First-principles data

- Ca8Mn6Ti2O23 in Pmm2: r2SCAN+U mean Ca Bader volume 11.8 Å^3, mean Mn Bader volume 6.9 Å^3, mean Ti Bader volume 7.0 Å^3, mean O Bader volume 12.3 Å^3